Simulation summary

[optB88-vdW//rev-vdW-DF2] the reaction CH3N* → CH2N* + H* on Pt(111) (remark: not checked against measurements): reaction energy with each species adsorbed separately = 0.35 eV